[DFT-r2SCAN] low-density non-crystalline InGaZnO₄ (mass density 4.75 g/cm³), O atom (bonded to 1 Ga and 3 Zn; 3.41 Å from the defect) at interstitial H (charge -1; as H on metal; nearest metals In at 1.7 Å, Zn at 2.8 Å, Ga at 3.6 Å and Ga at 3.8 Å) (remark: such values missed their lab check; a learned potential made the glass; usually not the lowest form at this charge): ¹⁷O quadrupolar coupling constant C_Q = 3.39 MHz, ηQ = 0.28
[optB88-vdW//rev-vdW-DF2] tetragonal molybdenum silicide (MoSi₂) [I4/mmm], (102) facet, outer planes as cut: Si/Mo/Si/Si at depths of 0.0/0.4/0.9/1.2 Å, axes: 3.2 × 3.2 × 7.9 Å (remark: not checked against measurements): vacuum work function = 4.9 eV; vs measured: MoSi2 (I4/mmm): work function = 4.5 eV
[r²SCAN + Boltzmann transport with a constant relaxation time] RbAu4In6 [P-6m2], r2SCAN structure (remark: this method missed its lab check on Hall coefficients for a constant mean free path): ordinary Hall effect (OHE) coefficient in a weak a-axis magnetic field at 295 K (negative for electrons) = 1.36 ×10⁻¹⁰ m³/C, normal Hall coefficient at 295 K in a weak magnetic field parallel to c (negative for n-type conduction) = 6.20 ×10⁻¹⁰ m³/C, direction-averaged initial slope dρ_H/dB of the ordinary Hall resistivity at 295 K (negative if electron-like) = 2.98 ×10⁻¹⁰ m³/C
[transition-state theory on r²SCAN+rVV10] amorphous Si₃N₄ film surface with NH₂ and NH site densities of 4.3 and 4.3 nm⁻², respectively, reaction RuCpEt(CO)2 → RuC9H10O2* (in which the surface's Si-N bond parts; RuCpEt(CO)2 = dicarbonyl(cyclopentadienyl)(ethyl)ruthenium) at a full inhibitor layer of acetylacetone (enol) (bound by Hacac + NH2* → C5H7O2* + NH3; 3.4 per nm²), less one molecule per cell,, A = 1.16 nm², P = 10 Pa (remark: not checked against measurements; its edge-sharing tetrahedra may be unusually reactive; one patch of a glass that a learned potential made; the slab has a lower form; with estimated vibrations): log10 of the pre-exponential factor for the reaction from the adsorbed state in s⁻¹ at 250 °C = 11.4, lg(k/s⁻¹) for the reaction starting from the adsorbed state, 250 °C = -9.3
[transition-state theory on PBEsol] single Cu atom adsorbed on Ru(10-10) (remark: the same calculation in r2SCAN+rVV10 missed its lab check on barriers): adatom hop rate per path along the easy diffusion direction at 25 °C = 4.6e+07 s⁻¹, adatom hop rate per path along the easy diffusion direction at 100 °C = 4.8e+08 s⁻¹, adatom hop rate per path along the easy diffusion direction at 250 °C = 6.9e+09 s⁻¹, adatom hop rate per path along the easy diffusion direction at 400 °C = 3e+10 s⁻¹
[optB86b-vdW on r²SCAN geometries] hexagonal molybdenum carbide (MoC) [P-6m2], cobalt diffusion via vacancies, on the C sublattice, in a pair with one C vacancy (remark: not checked against measurements): binding energy of the solute–vacancy pair (positive values mean binding) = 0.67 eV
[r²SCAN ΔSCF on r²SCAN+rVV10 geometries] Mo(110)-(2×1) with 0.5 ML of O in threefold hollow sites, Si atom (bonded to 2 H, and to 3 Mo of the surface) of intact adsorbed Si2H6, surface coverage 0.89 nm⁻² (remark: its lab check passed, but had no case like this; partly dissociated, with a bond stretched by over 18%): Fermi-referenced Si 2p3/2 XPS binding energy calibrated to a single measured peak = 99.39 eV
[ωB97M-V//ωB97X-D3(BJ)] gas-phase dissociation Te(NH2)(NEtMe)⁻ → Te(NEtMe) + NH2⁻ (remark: not checked against measurements): 0 K dissociation energy = 1.84 eV
[rev-vdW-DF2] HCl on the Si-terminated (021) facet of TiSi₂ in the C49 structure (axis convention a < c < b): Cl–H bond length in the adsorbate = 1.33 Å
[ωB97M-V//ωB97X-D3(BJ)] gas-phase dissociative ionization e⁻ + SiMe3(StBu) → SiMe3⁺ + StBu + 2 e⁻ (remark: not checked against measurements): thermochemical threshold Eth(0 K) = 9.97 eV
[ωB97M-V/SMD//B3LYP-D4 with no outer waters] dication [Ti(H₃SiO₄)(OH)(H₂O)₄]²⁺ in water, octahedral, singlet, ligand bound by 1 O, protonated at O ×3; ligand, in any protonation state: silicate: HOMO eigenvalue = -11.801 eV, lowest virtual orbital energy εL (possibly a diffuse state) = -0.719 eV, continuum solvation energy = -972.8 kJ/mol, electric dipole moment with respect to the center of mass = 22.02 D
[ωB97M-V//r²SCAN+rVV10] dimethylaluminum chloride, Me2AlCl, on Ge(111) with a single Cl atop each top-layer Ge, intact molecule, surface coverage 0.80 nm^-2 (remark: not checked against measurements; counts from the monomer, though the vapour can be largely dimers): adsorption energy, negative when adsorption is favourable = -0.41 eV
[LAK on r²SCAN geometries] a-In–Ga–Zn–O with cation ratio In:Ga:Zn = 3:1:2, O atom (bonded to 1 In, 1 Ga and 2 Zn at 1.85 to 2.11 Å), quenched structure 4, no defects (remark: such values missed their lab check; a learned potential made the glass): ¹⁷O quadrupolar coupling constant C_Q = 2.55 MHz
[harmonic transition-state theory on rev-vdW-DF2] reaction Mo((CH3)3CN)2(N(CH3)2)2(NH2)* → Mo((CH3)3CN)2(HN(CH3)2)(N(CH3)2)(NH)* on Mo/N-terminated β-Mo2N(001) (remark: this method missed its lab check on barriers; the program warned about an electronic state; a much lower path may exist): log10(kf/s⁻¹) at 200 °C = -7.8, log10(kf/s⁻¹) at 300 °C = -3.9, log10(kf/s⁻¹) at 400 °C = -1.1, base-10 logarithm of the reverse reaction rate constant in s⁻¹ at 300 °C = -2.7
[LAK + Boltzmann transport with a constant relaxation time] MoCo2B4 [Immm], r2SCAN structure, axes a < b < c (remark: the same calculation in r2SCAN missed its lab check on Hall coefficients for a constant mean free path; a component's sign depends on the scattering that is assumed): ordinary Hall effect (OHE) coefficient in a weak a-axis magnetic field at 295 K (negative for electrons) = -0.066 ×10⁻¹⁰ m³/C, ordinary Hall effect (OHE) coefficient in a weak b-axis magnetic field at 295 K (negative for electrons) = -1.28 ×10⁻¹⁰ m³/C, normal Hall coefficient at 295 K in a weak magnetic field parallel to c (negative for n-type conduction) = 0.561 ×10⁻¹⁰ m³/C, direction-averaged initial slope dρ_H/dB of the ordinary Hall resistivity at 295 K (negative if electron-like) = -0.262 ×10⁻¹⁰ m³/C
[DFT-r2SCAN] V_O near the a-Al₂O₃/a-InGaZn₄O₇ interface, layer: amorphous Al₂O₃, distance from interface 2: 1.3 Å, bonded atoms: 2 Al + 1 In, Fermi level: VBM of a-InGaZn₄O₇, reference: O₂ molecules (remark: one site in one model; includes a wider rearrangement of the stack; not checked against measurements): defect formation energy E_f for q = 0 = 5.18 eV
[optB88-vdW//rev-vdW-DF2] ScCp2Cl adsorbed on Al/Sc-terminated Al3Sc(111) (remark: the same calculation in rev-vdW-DF2 missed its lab check on binding energies): ΔG of adsorption at 200 °C and a pressure of 10 Pa, harmonic adsorbate model = -0.14 eV, ΔG of adsorption at 300 °C and a pressure of 10 Pa, harmonic adsorbate model = 0.13 eV, ΔG of adsorption at 400 °C and a pressure of 10 Pa, harmonic adsorbate model = 0.40 eV
[rev-vdW-DF2//r²SCAN+rVV10] HfF4(100) with one added HfF4 unit, reaction Hf* + F* + Sn(acac)2(g) → Hf(acac)* + SnF(acac)(g) at the added Hf atom (originally bonded to 6 F), 1.52 nm² cell (remark: not checked against measurements): ΔE of ligand uptake = -1.22 eV
[transition-state theory on rev-vdW-DF2//r²SCAN+rVV10 (no better than guessing on published processes)] clean Ru(0001) vs. methylated amorphous SiO₂ as a proxy for SiOCH, with Si-CH₃ and OH densities of 2.8 and 1.4 nm⁻², initial uptake of (1-ethyl-1,4-cyclohexadiene)(ethylbenzene)ruthenium after the inhibitor (dimethylamino)trimethylsilane (100 Pa; a full layer wherever it stays), precursor gas at 10 Pa (remark: this method missed its lab check on sticking probabilities; first steps on ideal surfaces, not a film's selectivity; one patch of a glass that a learned potential made; the limits are for a further step that takes 1 s or no time; the slab may have a lower form; this approach missed its lab check on selectivity; uptake on Ru(0001) is rough; uptake on SiOCH may be too low): lower limit of log10 of the uptake-rate ratio Ru(0001)/SiOCH at 350 °C = -4.2, upper limit of log10 of the uptake rate on Ru(0001) over that on SiOCH at 350 °C = -1.3
[LAK on r²SCAN geometries] amorphous In-Ga mixed oxide with a molar In-to-Ga ratio of 1:5, O atom (bonded to 1 In and 3 Ga; 2.81 Å from the defect) at an O vacancy (charge 0; the missing O was bonded to 3 Ga; nearest metals Ga at 1.5 Å, Ga at 1.6 Å, Ga at 2.3 Å, In at 3.1 Å and Ga at 3.4 Å) (remark: such values missed their lab check; a learned potential made the glass): ¹⁷O quadrupolar coupling constant C_Q = -0.76 MHz
[r²SCAN + T-matrix and Boltzmann transport] c-BN, carbon on the nitrogen site (CN), 1×10²⁰ cm⁻³ of defects in the -1 charge state, neglecting phonon-carrier scattering (remark: this method missed its lab check on dopants that give free carriers): mean phonon-defect scattering rate at 3 THz (mass perturbation only) = 0.00056 ns⁻¹, mean phonon-defect scattering rate at 4 THz (mass perturbation only) = 0.0018 ns⁻¹, mean phonon-defect scattering rate at 6 THz (mass perturbation only) = 0.0094 ns⁻¹, mean phonon-defect scattering rate at 8 THz (mass perturbation only) = 0.031 ns⁻¹, mean phonon-defect scattering rate at 12 THz (mass perturbation only) = 0.19 ns⁻¹, mean phonon-defect scattering rate at 16 THz (mass perturbation only) = 0.91 ns⁻¹
[r²SCAN on r²SCAN+rVV10 geometries] H-containing amorphous SiBCN (8 at.% H, simulated as Si₂₈B₂₄N₅₄C₈H₁₀), one Ar atom, at the bottleneck of one simulation cell, in a ring of 8 Si, 3 B and 11 N atoms, centered 1.98 Å from the nearest atom of the unperturbed glass, shortest contact Ar–H 2.27 Å (remark: not checked against measurements; the glass is a bond-switching model; counted from a lower form of the glass): ETS − E_min for diffusion (TS: highest point of the easiest path through the glass, min: lowest-energy site) = 1.78 eV
[DFT-PBEsol] clean Si0.75Ge0.25(001)-2×1, band of the bend of SiH bonded to two Cl and Si (the higher in wavenumber of 2 such; one mode per cell) at the reacting site after the step SiH2Cl2(g) → SiHCl2* + H* (at the two atoms of one dimer (bare Si and bare Si)), 2.4 nm² surface cell (remark: not checked against measurements; the product may have lower forms): integrated IR absorption intensity per cell, polarised along the surface normal = 0.1 km/mol
[DFT-r2SCAN] N vacancy in the near-interface region of a SiO₂/Si₃N₄ heterostructure, 6.2 Å deep in the a-Si₃N₄ layer measured from interface 2, bonded to 3 Si (remark: one site in one model; a metastable level in HSE06; the glass itself may hold the carrier; the same calculation in HSE06 missed its lab check): (-2/-3) charge transition level above the VBM of amorphous Si₃N₄ = 2.63 eV